DFT results

Crystal & Space group & Theory & Remark & Enthalpy of mixing ΔH$_{mix}$ from the Immm end members CaMg$_5$Ga$_2$ and CaMg$_5$Al$_2$ [meV/atom] \\
\hline
Ca2Mg10AlGa3 & C2 & HSE06 hybrid DFT & doubtful: the cell and its end members may not have kept one structure & 3.678 \\